{"formula": "mixed-dimer (2×4) reconstruction of clean InP(001)", "case": "neutral B atom on In's site, 2.77 nm² cell", "xc": "rev-vdW-DF2//r2SCAN+rVV10", "remark": "r2SCAN+rVV10 missed its lab check; includes a rearrangement of the surface", "segregation energy from the sixth atomic layer to the second atomic layer (a fourfold site next to one cation) (negative if favourable) [eV]": -0.29}